S on As's site with added H near the interface of Al2O3 on As-terminated In0.5Ga0.5As(001), 4.0 Å into the In0.5Ga0.5As from interface 1, the upper As-terminated (001) face of In0.5Ga0.5As against Al2O3
functional: HSE06 hybrid DFT
remark: one site in one model; one charge is only metastable; this method missed its lab check
Et − Ev (+1/0), In₀.₅Ga₀.₅As: -0.36 eV

rutile germanium oxide (space group P4₂/mnm), Os incorporated on the Ge sublattice, spin magnetic moments of 0 and 1 μB in charge states +2 and +1, respectively
functional: HSE06 hybrid DFT
remark: such values missed their lab check
lattice relaxation energy in charge state +2, starting from the relaxed structure of charge state +1: 0.74 eV
dimensionless Huang–Rhys coupling constant S for the defect relaxing in charge state +2 from its charge +1 geometry: 9.7
effective vibrational energy ħΩ of the charge +2 state along the +2/+1 configuration coordinate: 67 meV
lattice relaxation energy in charge state +1, starting from the relaxed structure of charge state +2: 0.76 eV
dimensionless Huang–Rhys coupling constant S for the defect relaxing in charge state +1 from its charge +2 geometry: 9.9
effective vibrational energy ħΩ of the charge +1 state along the +2/+1 configuration coordinate: 69 meV

aqueous cleavage of the Ga-O bond of Ga(OH)2(H2O)-OSn(OH)3 (a cluster model of an oxide of In, Ga, Zn or Sn, such as IGZO or ITO) by HF with H3O⁺, via initial addition of the incoming ligand to the metal, 1 M etchant as a preformed complex, 3 added explicit waters
functional: ωB97M-V/C-PCM//B3LYP-D4
remark: this method missed its lab check; the change with temperature is unreliable; the metal has fewer neighbors than in many solids, so may react far more easily than its film; the metal may hold too few waters; ωB97M-V's barriers on metals are below measured ones; forms with a further bridge, which can be much lower, were left out
lg(k/s⁻¹) per bond from Eyring theory at 80 °C and c(preassociated etchant) = 1 mol/L: 4.2

hafnon (hafnium orthosilicate), defect pair of B incorporated on the Si sublattice and La incorporated on the Hf sublattice, Cs-symmetric defect, net charge 0
functional: r2SCAN meta-GGA
mean B–O distance (defect B to 2 O neighbours): 1.375 Å
total spin magnetic moment: 0 Bohr magnetons

VN (space group P-6m2), Ti migration by the vacancy mechanism, on V's site, paired with a vacancy of V
functional: RPBE on r²SCAN geometries
remark: not checked against measurements
solute–vacancy binding energy (positive = attractive): 0.33 eV

gas-phase dissociation Co(CO)(NO)(PMe3)⁺ → Co(CO)(PMe3) + NO⁺
functional: ωB97M-V//ωB97X-D3(BJ)
remark: not checked against measurements; far from the other functionals; spin-contaminated
dissociation energy (T = 0 K): 4.77 eV

a-InGaZnO (In:Ga:Zn = 1:4:1), Ga atom (neighbours O at 1.78, 1.84 and 1.95 Å; nearest metal Zn at 2.56 Å; 1.5 Å from the defect) with the most spin in its sphere at an O vacancy with one H 3.7 Å away (charge 0; as H on metal; the missing O was bonded to 3 Ga; the metals nearest to the vacant site are Ga at 1.5 Å, Zn at 2.1 Å, Ga at 2.6 Å, Ga at 3.1 Å and In at 4.0 Å)
functional: LAK on r²SCAN geometries
remark: not checked against measurements; a learned potential made the glass; the isotropic part lacks core polarization; this form is never the stable one in HSE06
Ga-69 isotropic HFCC: 1237 MHz
smallest-magnitude principal value of the ⁶⁹Ga hyperfine tensor: 1160 MHz
intermediate-magnitude principal value of the ⁶⁹Ga hyperfine tensor: 1167 MHz
⁶⁹Ga HFC tensor principal value of greatest magnitude: 1384 MHz

hydroxylated monoclinic HfO₂ (-111) facet with 2.3 terminal OH and 2.3 μ-OH groups per nm², surface Hf atom (bonded to 6 O, and to O of the adsorbate; 1.6 Å below the adsorbate-free surface's top heavy atom) beside the adsorbed product of the step O-Zr(C5H5)(NMe2)2* + H2O → O-Zr(C5H5)(NMe2)(OH)* + HNMe2 (earlier: ZrCp(NMe2)3 binds at O-H and loses NMe2 as HNMe2), coverage 0.76 × 10¹⁴ cm⁻²
functional: HSE06 ΔSCF on r²SCAN+rVV10 geometries
remark: its lab check passed, but had no case like this; its calibration, in a metal, may not carry over; the product may have lower forms; less sure for a transition metal in a compound
binding energy Eb of the hafnium 4f7/2 level with respect to the vacuum level of the surface without adsorbates (calibrated to one measured line): 21.48 eV

CF₂ on GaAs(100)-(2×2) terminated by As-S dimers, molecular adsorption, coverage 0.78 nm⁻²
functional: RPBE-D3//r²SCAN+rVV10
remark: not checked against measurements; at best metastable, as a reacted form is lower in r2SCAN+rVV10; a bond of the surface opens
adsorption energy E_ads (negative = exothermic): -1.25 eV

In_2/4H-SiC(0001) with each topmost Si atom capped by one H, most stable structure located, not reacted with the substrate
functional: DFT (PBEsol)
remark: the same calculation in r2SCAN+rVV10 missed its lab check
−E_form per atom of the adsorbed cluster, relative to isolated adatoms (positive = stable): 0.49 eV
detachment energy of one atom to an isolated adatom: 0.98 eV
Eb/n relative to isolated gas-phase atoms (positive = bound): 0.98 eV

galena (lead sulphide), B interstitial defect
functional: r²SCAN+rVV10 with HSE06 band edges
remark: a lower state may be missing; a further charge may be stable; this method missed its lab check
highest stable charge state: 3 e
lowest value of q among the stable charge states: 0.00 e

rutile (titania), Ag incorporated on the Ti sublattice, charge 0, spin 1/2, about D2h symmetry, nucleus: O with 2 Ti at 1.92 to 2.01 Å and 1 Ag at 2.01 Å, 2.01 Å from the atom with the most spin, mean of 4 alike
functional: r²SCAN on HSE06 geometries
remark: this charge is never the stable one
¹⁷O CQ: -8.04 MHz
net unpaired spin inside the atomic Voronoi polyhedron: 0.036 electrons

silicon (100) surface in the 2×1 reconstruction with one chlorine atom bonded to each dimer atom, reacted Al(NMe2)3 (turned into C6H18AlClN3 (with Cl from the slab, on Si)), coverage 0.85 × 10¹⁴ cm⁻²
functional: r²SCAN on r²SCAN+rVV10 geometries
remark: other products may be lower
ΔE_vac (adsorbate-covered minus adsorbate-free surface): -0.05 eV

Si_C near the 4H-SiC(1-100)/SiO₂ interface, 4-fold Si-coordinated site in 4H-SiC, 0.7 Å away from interface 1
functional: HSE06 hybrid DFT
remark: one site in one model; shallow levels aren't counted; includes a wider rearrangement of the stack; a charge may be bound only by the small cell
stable charge state at the VBM of 4H-SiC: 2 e
q at EF = E_CBM (4H-SiC): 0.00 e

an extra Ir atom in amorphous Al2SiO5, charge -1, Fermi level at mid-gap, mean over cells' lowest sites
functional: PBEsol on r²SCAN geometries
remark: not checked against measurements; a learned potential made the glass
E_sol (ref. bulk Ir): 4.49 eV
solution energy relative to a free Ir atom: -3.89 eV

zincblende SiGe, Pt incorporated on the Si sublattice, an ordered alloy, charge -2, atom: Si with 4 Ge at 2.34 to 2.40 Å, 4.0 Å from the defect
functional: r²SCAN ΔSCF
remark: such values missed their lab check; metastable, as the same atoms form a lower defect; the ground state's spin is unsure; one k-point can split like atoms by about 0.3 eV; the frozen core may make Si's shifts 10 to 20% too large
Si 2p core-level binding energy shift from the defect-free crystal: -0.69 eV
initial-state term of ΔEB(Si 2p) (defective minus perfect crystal): -0.67 eV
ΔEB(Si 2p) due to final-state effects (vs. the pristine host): -0.02 eV

amorphous phase of InGaZnO₄ (3 K/ps quench), In atom (with a share of the trapped electrons; neighbours O at 2.09, 2.15, 2.29 and 2.33 Å; nearest metal In at 2.67 Å; 3.69 Å from the defect) at interstitial H (charge -1; as a hydroxyl; nearest metals Ga at 2.4 Å, Zn at 2.4 Å, In at 2.5 Å, In at 2.8 Å and Ga at 3.3 Å)
functional: r2SCAN meta-GGA
remark: not checked against measurements; a learned potential made the glass; it may ionize in a larger cell; metals trap two of the electrons, and in HSE06 such forms are almost never as stable as charge +1; includes a lasting rearrangement of the glass; without the cell's charged background, about 0.2 eV higher per unit of positive charge; with the core hole its sign may differ
initial-state ΔBE(In 1s) vs. the In mean in the defect-free film: 0.24 eV
defect-induced initial-state shift in the In 1s binding energy of the same atom: -0.19 eV

amorphous In-Ga oxide (In:Ga = 3:1), In atom (bonded to 5 O; 3.40 Å from the defect) at an O vacancy holding two H (charge +2; as one H on metal and a hydroxyl; the missing O was bonded to 3 In and 1 Ga; nearest metals In at 2.1 Å, Ga at 2.2 Å, In at 2.2 Å, In at 2.5 Å and In at 3.4 Å)
functional: LAK on r²SCAN geometries
remark: such values missed their lab check, which had only other elements; a learned potential made the glass
¹¹⁵In C_Q: 282 MHz

Ru (space group P63/mmc), ordered alloy with In on 1 of 16 Ru sites, neutral Ru15In cell of symmetry P-6m2
functional: r2SCAN meta-GGA
remark: good to about 1 Å³
volume change per In atom relative to the pure host: 6.1 Å³

zinc blende Al0.75Sc0.25N with C on 2.08% of the anion sites and O on 2.08% of the anion sites, fully relaxed, single Al₃₆Sc₁₂CN₄₆O SQS
functional: HSE06 on r²SCAN+rVV10 geometries
remark: not checked against measurements
relative energy with respect to the wurtzite phase: 111.3 meV per formula unit

amorphous Ga-Zn oxide (Ga:Zn = 1:5), O atom (neighbours Ga at 1.83 Å (which has 4 O), Zn at 1.95 Å (4 O), Zn at 2.04 Å (4 O), Zn at 2.10 Å (5 O)), defect-free, quenched sample 2, 1 eV broadening, energy scale calibrated to ZnO's measured peak
functional: r²SCAN with half a core hole
remark: such values missed their lab check; a learned potential made the glass
energy position of peak 5 of 5 in the O K-edge X-ray absorption near-edge structure: 545.7 eV

oxidative addition (OA) saddle point of the gas-phase reaction Pt(CH₃)₂(CO) + HBr → PtH(CH₃)₂Br(CO), singlet pathway
functional: ωB97X-D3(BJ)
imaginary frequency magnitude: 458 cm-1
net Hirshfeld charge on the first reactant moiety: 0.14 e

cubic yttrium(III) oxide, defect pair of F incorporated on the O sublattice and Si incorporated on the Y sublattice, net charge 0, at the Y lattice position having 6 O atoms 2.25 to 2.33 Å away
functional: r2SCAN meta-GGA
remark: such values missed their lab check, which had only other elements
initial-state chemical shift of the yttrium 3d binding energy for one atom 4.4 Å from the centre of the defect, referenced to the perfect lattice: 0.23 eV

the reaction HCOOH* → CHOH* + O* on Mo(321) precovered with 1.8 acac per nm², 1.67 nm² cell, acac: acetylacetonate
functional: optB88-vdW//rev-vdW-DF2
remark: the same calculation in rev-vdW-DF2 missed its lab check on clean surfaces' barriers; the layer has a lower arrangement that the search missed; any barrier to entering the layer is left out
transition-state energy referenced to the vapour-phase reactant: -1.12 eV

α-SiO₂ (cristobalite) (101) functionalized with 4.9 NH₂ groups per nm², etch step (*O)3Si(NH2) + H2O(g) → (*O)3Si(OH) + NH3(g) (H2O replacing NH2), 1.63 nm² slab model
functional: r²SCAN+rVV10
remark: the surface is metastable, as it has a lower form
ΔE_ZPE, adsorbed reactant to TS: -0.07 eV
zero-point energy correction to the TS energy with respect to the isolated reactants: 0.03 eV
zero-point contribution to the adsorption energy of the reactant: 0.1 eV
ZPE correction to the reaction energy (separated reactants → separated products): 0.03 eV

Si(OH)₃–OSi(OH)₃ + H₃O⁺(aq) (Si–O acid hydrolysis, SiO₂ cluster model), explicit solvation by 6 further H2O, 1 mol dm⁻³ etchant, by an associative mechanism
functional: LC-ωPBE-D3(BJ)/SMD//B3LYP-D4
remark: this method missed its lab check; the change with temperature is unreliable; a lower path may exist; probably too high, as the hydronium must stay beside the bond
per-bond log10 TST rate (rate in s⁻¹) for 1 M etchant at T = 80 °C: -0.4
per-bond log10 TST rate (rate in s⁻¹) for 1 M etchant at T = 160 °C: 0.1

outward diffusion of P at the Pd(111) surface, 1.7 P atoms/nm², from its most stable site 2.15 to 4.3 Å deep to that up to 2.15 Å deep
functional: RPBE + harmonic transition-state theory on rescaled rev-vdW-DF2 geometries and vibrations
remark: not checked against measurements
log₁₀(k/s⁻¹) at 200 °C: -9.5
log₁₀(k/s⁻¹) at 300 °C: -5.6
log₁₀(k/s⁻¹) at 400 °C: -2.9

otherwise H-covered Ge(001)-2×1, reaction AsCl3(g) → AsCl2* + Cl* (dissociative adsorption) at the two atoms of one dimer (bare Ge and bare Ge), 2.56 nm² cell
functional: HSE06-D3(BJ)//r²SCAN+rVV10
remark: not checked against measurements
adsorption energy of the reactant before it reacts (negative values mean binding): -0.76 eV
reaction energy relative to the separated reactants: -2.73 eV

monoclinic HfO₂:S (P21/c, S on 3.12% of anion sites), σ = 0, Hf₃₂O₆₂S₂ supercell
functional: r²SCAN+rVV10
one third of the trace of the static dielectric tensor at fixed strain: 18.4
lowest principal static κ at fixed strain: 15.3
middle principal static relative permittivity at fixed strain: 19.1
highest principal static relative permittivity at constant strain: 20.8

polar Pca2₁ phase of ZrO₂ with 12.5 cat.% V and N on 6.25% of anion sites, fully relaxed at zero stress, one Zr₂₈V₄O₆₀N₄ special quasirandom structure, uniform switching path that exchanges the polar and spacer layers
functional: HSE06 on r²SCAN+rVV10 geometries
remark: not checked against measurements; the polar phase is strongly distorted; a more distorted form of the stress-free polar phase is lower
energy barrier for polarization reversal: 23.8 meV per formula unit

Hf₀.₅Zr₀.₅O₂, tetragonal, S.G. P42/nmc, cation sites 6.25% La and 3.12% W, fully relaxed, single Zr₁₅Hf₁₄La₂WO₆₄ SQS
functional: HSE06 hybrid DFT
remark: not checked against measurements; the tetragonal cell is distorted, and is tetragonal only on average
calculated bandgap (counting any defect levels): 4.51 eV

bare (10-10) surface of GaN, etch step CCl4(g) → CCl3 (on 2 Ga) + Cl (on 1 Ga), where the CCl3 is held only through its Cl, with no bond from its C to the surface (CCl4 breaking its C-Cl bond), 0.99 nm² slab model
functional: r²SCAN+rVV10
remark: not checked against measurements; a far lower form of the product probably exists; a structure isn't fully relaxed; the path was followed in a higher electronic state
backward barrier: 0.49 eV